Computed values

Q: What does DFT-r2SCAN give for Bi2Pd(1 1 0) surface [#225] (7.2 Å thin film)?
A: The mean nearest-neighbour (NN) spacing is 2.831 angstrom, the z_max − z_min of the slab's atomic positions is 4.835 angstrom and the shortest interatomic distance d_min is 2.749 angstrom.

Task: estimate the DFT-r2SCAN result for NbPd7(1 0 0) surface [#139] (9.8 Å thin film).
Answer: mean nearest-neighbour (NN) spacing 2.690 angstrom, z_max − z_min of the slab's atomic positions 7.956 angstrom and shortest interatomic distance d_min 2.615 angstrom

Task: estimate the DFT-r2SCAN result for CuIn4Pd2(10-11) surface [#166] (10.9 Å thin film).
Answer: mean nearest-neighbour (NN) spacing 2.653 angstrom, z_max − z_min of the slab's atomic positions 9.069 angstrom and shortest interatomic distance d_min 2.559 angstrom

Task: estimate the DFT-PBEsol result for a (001) film of Co2Pt (thickness ~11 Å, Fe replacing the outermost Co atoms).
Answer: mean nearest-neighbour (NN) spacing 2.503 angstrom, thickness t measured between outermost atomic centres 9.089 angstrom and substituent–host nearest-neighbor distance in the film 2.453 angstrom

Q: What does DFT-PBEsol give for the (101) surface of RhCo [I41/amd] (13.0 Å film)?
A: The mean nearest-neighbour (NN) spacing is 2.495 angstrom, the z_max − z_min of the slab's atomic positions is 11.85 angstrom and the shortest interatomic distance d_min is 2.391 angstrom.

Task: estimate the DFT-r2SCAN result for CNNb2(1 1 0) surface [#36] (12.4 Å thin film).
Answer: mean nearest-neighbour (NN) spacing 2.171 angstrom, z_max − z_min of the slab's atomic positions 11.26 angstrom and shortest interatomic distance d_min 2.060 angstrom

Task: estimate the DFT-PBEsol result for NiPt2Ru3(11-20) surface [#156] (8.1 Å thin film).
Answer: mean nearest-neighbour (NN) spacing 2.516 angstrom, z_max − z_min of the slab's atomic positions 6.771 angstrom and shortest interatomic distance d_min 2.393 angstrom

Task: estimate the DFT-r2SCAN result for the (100) surface of BaNiGe [Pnma] (5.9 Å film).
Answer: mean nearest-neighbour (NN) spacing 2.599 angstrom, z_max − z_min of the slab's atomic positions 5.795 angstrom and shortest interatomic distance d_min 2.290 angstrom

Q: What does DFT-r2SCAN give for Hf2InMn(1 1 0) surface [#123] (6.6 Å thin film)?
A: The mean nearest-neighbour (NN) spacing is 2.754 angstrom, the z_max − z_min of the slab's atomic positions is 4.899 angstrom and the shortest interatomic distance d_min is 2.561 angstrom.

Q: What does DFT-r2SCAN give for L12 Rh3Sc(1 1 1) surface (9.0 Å thin film)?
A: The mean nearest-neighbour (NN) spacing is 2.703 angstrom, the z_max − z_min of the slab's atomic positions is 6.623 angstrom and the shortest interatomic distance d_min is 2.688 angstrom.

Q: What does HSE06+D3 give for a sheet of BrPoSc [#59] (N = 2 layers)?
A: The mean nearest-neighbour (NN) spacing is 2.779 angstrom, the thickness t measured between outermost atomic centres is 13.93 angstrom and the average spacing between neighboring layers is 8.136 angstrom.

Q: What does DFT-PBEsol give for Cr2V(0 0 1) surface [#139] (17.2 Å thin film)?
A: The mean nearest-neighbour (NN) spacing is 2.450 angstrom, the z_max − z_min of the slab's atomic positions is 15.69 angstrom and the shortest interatomic distance d_min is 2.440 angstrom.

Q: What does DFT-PBEsol give for Fe2GeMnN(1 0 0) surface [#140] (7.7 Å thin film) (remark: not the ground state; doubtful)?
A: The mean nearest-neighbour (NN) spacing is 1.934 angstrom, the z_max − z_min of the slab's atomic positions is 6.906 angstrom and the shortest interatomic distance d_min is 1.765 angstrom.

Q: What does DFT-r2SCAN give for Ag2BaS2SiTe2(1 0 0) surface [#5] (17.8 Å thin film)?
A: The mean nearest-neighbour (NN) spacing is 2.500 angstrom, the z_max − z_min of the slab's atomic positions is 18.07 angstrom and the shortest interatomic distance d_min is 2.112 angstrom.

Task: estimate the DFT-r2SCAN result for the (010) surface of SrMgSn [Pnma] (7.3 Å film).
Answer: mean nearest-neighbour (NN) spacing 3.060 angstrom, z_max − z_min of the slab's atomic positions 5.211 angstrom and shortest interatomic distance d_min 2.880 angstrom

Q: What does DFT-PBEsol give for a (001) film of Ge3Te4 (thickness ~12 Å, Se replacing the outermost Te atoms)?
A: The mean nearest-neighbour (NN) spacing is 2.737 angstrom, the thickness t measured between outermost atomic centres is 9.524 angstrom and the substituent–host nearest-neighbor distance in the film is 2.621 angstrom.

Q: What does DFT-r2SCAN give for the (010) surface of InAl2NAs2 [Cm] (5.6 Å film)?
A: The mean nearest-neighbour (NN) spacing is 2.107 angstrom, the z_max − z_min of the slab's atomic positions is 4.667 angstrom and the shortest interatomic distance d_min is 1.794 angstrom.

Q: What does DFT-HSE06 give for the (001) surface of TlCdBr3 [Pnma] (15.2 Å film)?
A: The mean nearest-neighbour (NN) spacing is 2.846 angstrom, the z_max − z_min of the slab's atomic positions is 14.30 angstrom and the shortest interatomic distance d_min is 2.666 angstrom.

Task: estimate the DFT-r2SCAN result for the (101) surface of Hf4TaN4 [I4/m] (11.4 Å film).
Answer: mean nearest-neighbour (NN) spacing 2.154 angstrom, z_max − z_min of the slab's atomic positions 10.41 angstrom and shortest interatomic distance d_min 2.051 angstrom

Task: estimate the DFT-r2SCAN result for Al4PtRu(11-20) surface [#166] (8.3 Å thin film).
Answer: mean nearest-neighbour (NN) spacing 2.468 angstrom, z_max − z_min of the slab's atomic positions 6.282 angstrom and shortest interatomic distance d_min 2.429 angstrom

Task: estimate the DFT-r2SCAN result for Ag6Al(0001) surface [#148] (4.7 Å thin film).
Answer: mean nearest-neighbour (NN) spacing 2.795 angstrom, z_max − z_min of the slab's atomic positions 2.427 angstrom and shortest interatomic distance d_min 2.760 angstrom

Task: estimate the DFT-r2SCAN result for NiPSc(0 0 1) surface [#62] (14.0 Å thin film).
Answer: mean nearest-neighbour (NN) spacing 2.409 angstrom, z_max − z_min of the slab's atomic positions 13.08 angstrom and shortest interatomic distance d_min 2.236 angstrom

Task: estimate the DFT-r2SCAN result for MoV9(1 0 0) surface [#12] (12.2 Å thin film).
Answer: mean nearest-neighbour (NN) spacing 2.474 angstrom, z_max − z_min of the slab's atomic positions 10.74 angstrom and shortest interatomic distance d_min 2.395 angstrom

Task: estimate the DFT-r2SCAN result for the (110) surface of Pt4Pd5Zn4 [I4/m] (6.8 Å film).
Answer: mean nearest-neighbour (NN) spacing 2.575 angstrom, z_max − z_min of the slab's atomic positions 5.922 angstrom and shortest interatomic distance d_min 2.503 angstrom